Calculations on LaCuO3 (R-3c) with DFT-LDA (remark: doubtful: it includes the strain energy of another functional's geometry) yield a ΔH_f of -2.41 eV per atom. With r2SCAN+SOC, we obtain for tetragonal HfMoRhZr (P4mm) a ΔH_f of -0.51 eV per atom. With optB88-vdW, we obtain for tetragonal CdHg2S4Zn (I-42m) a ΔH_f of -0.73 eV per atom. Calculations on monoclinic HgSe4Sn2Zn (C2/m) with DFT-LDA yield a ΔH_f of -0.31 eV per atom. With HSE, we obtain for cubic CdNiPbRh (F-43m) a ΔH_f of -0.05 eV per atom. Calculations on orthorhombic BaGe6Ir2Sr (Amm2) with PET-OMAD-S (machine-learned potential) yield a ΔH_f of -0.57 eV per atom. Calculations on TaNb2N5 (Cmc21) with r²SCAN yield a ΔH_f of -1.14 eV per atom. Calculations on orthorhombic Ge2HfO8Pb (Pmmm) with GGA-PBEsol yield a ΔH_f of -1.88 eV per atom. Calculations on Mg2TiNbO6 (R3) with r²SCAN yield a ΔH_f of -3.00 eV per atom. With TM, we obtain for cubic BiMn4Ni4Sb3 (P-43m) (remark: doubtful: it includes the strain energy of another functional's geometry) a ΔH_f of -0.18 eV per atom. With HSE, we obtain for A15 Nb3Pt (Pm-3n) (remark: doubtful: it includes the strain energy of another functional's geometry) a ΔH_f of -0.51 eV per atom. With DFT-LDA, we obtain for monoclinic AlBiO3 (Cm) a ΔH_f of -2.28 eV per atom. With SCAN, we obtain for cubic MnRhSiTi (F-43m) a ΔH_f of -0.83 eV per atom. Calculations on hexagonal GaPtZn (P-62m) with LAK (remark: doubtful: it includes the strain energy of another functional's geometry) yield a ΔH_f of -0.50 eV per atom. With MACE-MPA-0+D3(BJ) (machine-learned potential), we obtain for monoclinic As4Rh4SSe3 (Cm) a ΔH_f of -0.62 eV per atom. Calculations on tetragonal Ag2GaSiSr (I4mm) with HSE yield a ΔH_f of -0.28 eV per atom. Calculations on trigonal Ga2GeRu2 (P-3m1) with HSE yield a ΔH_f of -0.30 eV per atom. Calculations on hexagonal CMn2Sb (P6_3/mmc) with SevenNet-0 (machine-learned potential) (remark: doubtful: it relaxed to a cell whose proportions differ from the given one's by over 8%) yield a ΔH_f of 0.03 eV per atom. With r²SCAN, we obtain for trigonal AlAu2MgZn (P3m1) a ΔH_f of -0.44 eV per atom. Calculations on trigonal C6Mn2P6Ru (P-31m) with GGA-PBEsol (remark: not the ground state) yield a ΔH_f of 1.15 eV per atom. Calculations on trigonal Al3As2Sb (P3m1) with r2SCAN-L yield a ΔH_f of -0.46 eV per atom. With PBEsol+D3, we obtain for Mg2Cd2SSe2Te (Amm2) (remark: doubtful: it includes the strain energy of another functional's geometry) a ΔH_f of -0.82 eV per atom. Calculations on orthorhombic AgC4InN2P2 (Cmm2) with r²SCAN yield a ΔH_f of 0.77 eV per atom. Calculations on BaPtCuGe2 (I-4m2) with r²SCAN yield a ΔH_f of -0.56 eV per atom. Calculations on orthorhombic MnO4W (Cmmm) with HSE yield a ΔH_f of -2.01 eV per atom. Experiment gives MnO4W (monoclinic, P2/c) a formation enthalpy of -1305 kJ/mol, or -2.254 eV/atom (298 K). Calculations on monoclinic Be2Cd2S3Se (Pm) with r²SCAN yield a ΔH_f of -0.92 eV per atom. Calculations on tetragonal Hg3Te7Zn4 (I-4m2) with PET-OMAD-S (machine-learned potential) yield a ΔH_f of -0.28 eV per atom. Calculations on hexagonal AlPdY with WC yield a ΔH_f of -0.90 eV per atom. With r²SCAN, we obtain for orthorhombic Pt2SSe (Fmmm) a ΔH_f of -0.45 eV per atom. With optB88-vdW, we obtain for monoclinic H2RbSi (C2) a ΔH_f of -0.17 eV per atom. With HSE, we obtain for tetragonal As4BeGe2Mg (I-42m) a ΔH_f of -0.26 eV per atom. With r²SCAN, we obtain for trigonal Ba3CaFe2Se9 (P3m1) (remark: not the ground state) a ΔH_f of -1.20 eV per atom.